Calculated properties

compound; space group; case; method; remark; result; observed
InGaAsSb; P4/mmm; -; CHGNet 0.3.0 (machine-learned potential); -; cell volume per atom 24.6 Å³ per atom; -
Ta5Mn4Ir; P4/mmm; +2.4% uniaxial strain along [110]; DFT (r2SCAN); doubtful: the average over energy may be far from the value at the Fermi level itself, and can even change the other way; N(E) within ~0.2 eV of EF 0.562 states/eV per atom; -
Nb; -; -; SCAN; -; calculated bandgap 0.00 eV; band gap = 0 eV (a metal, no gap)
TaIr2Co; Ama2; -; DFT (r2SCAN); -; "ρ 18.60 g/cm^3; nearest-neighbor distance averaged over all atoms 2.616 Å; unit-cell edge length a 4.372 Å; unit cell dimension b 9.438 Å; c lattice constant 5.403 Å; average Ta-site bond length (12 nearest neighbors) 2.714 Å"; -
rutile GeO2; P42/mnm; +1% uniaxial strain along [100], other dimensions held; PET-OMat-S (machine-learned potential); -; "energy difference ΔE with respect to the unstrained lattice 0.690 meV/atom; uniaxial stress σ (positive in tension) 2.406 GPa"; -
TaTiCo3Cu; R3m; -; PBEsol+DMFT; -; "largest long-lived d-shell local moment in the paramagnetic state 0.259 Bohr magnetons; maximum instantaneous local moment of a d shell 1.627 Bohr magnetons; quasiparticle mass enhancement factor m*/mb 1.380"; -
Mo2GaC MAX phase; -; [1-100], [11-20] shear strain component = +4.5%; mBEEF; -; calculated bandgap 0.00 eV; unstrained Mo2GaC (MAX phase, P63/mmc): band gap = 0 eV (a metal, no gap)
C7H10N2O2; P-1; under an applied pressure of 6 GPa; DD-r²SCANH; -; calculated bandgap 7.28 eV; -
ReWCr10; P-1; -; HSEsol; -; cell volume per atom 11.6 Å³ per atom; -
VPtS4; P2/m; -; r²SCAN+rVV10; -; ΔEf -0.72 eV/atom; -
BaRhO3; P6_3/mmc; -; TPSS; -; N(E) within ~0.2 eV of EF 0.563 states/eV per atom; -
σ-Ta2Al; P42/mnm; +2.4% biaxial strain in the (001) plane; DFT (PBEsol); -; cell volume per atom 17.3 Å³ per atom; -